vdW-DF run on cotunnite-type SnCl2, +4.5% (100) biaxial strain, out-of-plane dimension fixed (remark: doubtful) finished: effective mass of electrons = 0.89 m_e
DFT (PBE) run on Sr4SSe3 (space group R-3m, #166), +1% [11-20] uniaxial strain (remark: doubtful: the result may have an error that comes from the set-up or the analysis) finished: effective mass of electrons = 0.40 m_e
mBJ run on Mg2ZnO3 (space group P-3m1, #164), +3% [0001] uniaxial strain finished: effective mass of electrons = 0.40 m_e
LAK run on In3GaAlP5 (space group Imm2, #44), [100]–[010] shear strain: +1.8% finished: effective mass of electrons = 0.19 m_e